First-principles data

When CSiW2 in P4/mmm is calculated with r2SCAN meta-GGA, the electronic density of states near the Fermi level (within about 0.2 eV) is 0.547 states/eV per atom, the average Fermi velocity is 5.492 10⁵ m/s, the polycrystalline shear modulus in the Voigt-Reuss-Hill approximation is 88.65 GPa, the E_VRH is 238.6 GPa, the stiffness matrix element C11 is 368.5 GPa and the stiffness matrix element C12 is 277.5 GPa.
We ran optB86b-vdW on Al4NbRu5 in P4/m (+4.5% shear strain between [110] and [001]) and found that its electronic density of states near the Fermi level (within about 0.2 eV) is 0.562 states/eV per atom.
When Co2Ni2Pt3Ru in P4mm is calculated with WC, the electronic density of states near the Fermi level (within about 0.2 eV) is 1.218 states/eV per atom, the degree of spin polarisation around E_F is -36.78 % and the largest on-site spin moment is 1.839 Bohr magnetons.
We ran DFT (PBEsol) on H3InSr in Pm-3m (on the lattice of LiSrH3) and found that its electronic density of states near the Fermi level (within about 0.2 eV) is 0.441 states/eV per atom.
We ran SCAN on AuHf2 in I4/mmm (+1.5% biaxial strain in the (001) plane) and found that its electronic density of states near the Fermi level (within about 0.2 eV) is 0.399 states/eV per atom and its average Fermi velocity is 4.638 10⁵ m/s.
We ran LDA (VWN) on Ge2LaPd2 in I4/mmm (on the lattice of LaNi2Ge2) and found that its electronic density of states near the Fermi level (within about 0.2 eV) is 0.545 states/eV per atom.
We ran DFT (PBEsol) on NiZr in P-6m2 (at 7.5 GPa) and found that its electronic density of states near the Fermi level (within about 0.2 eV) is 0.586 states/eV per atom and its enthalpy relative to the P4/nmm phase is 203.3 meV atom⁻¹.
When C4NiSc3 in Immm is calculated with DFT (PBEsol), the electronic density of states near the Fermi level (within about 0.2 eV) is 0.303 states/eV per atom.
When RhCo3 in Pm-3m is calculated with DFT (PBEsol), the electronic density of states near the Fermi level (within about 0.2 eV) is 1.338 states/eV per atom, the average Fermi velocity is 2.800 10⁵ m/s, the degree of spin polarisation around E_F is -52.65 % and the largest on-site spin moment is 1.814 Bohr magnetons.
When SnTiO2Te in Pmm2 (at 5 GPa) is calculated with DFT (PBEsol), the electronic density of states near the Fermi level (within about 0.2 eV) is 0.073 states/eV per atom.
We ran r2SCAN meta-GGA on AsLuPb2S6 in P4/mmm and found that its electronic density of states near the Fermi level (within about 0.2 eV) is 0.697 states/eV per atom.
When Cu3Ni in C2/m is calculated with DFT (PBE), the electronic density of states near the Fermi level (within about 0.2 eV) is 0.515 states/eV per atom.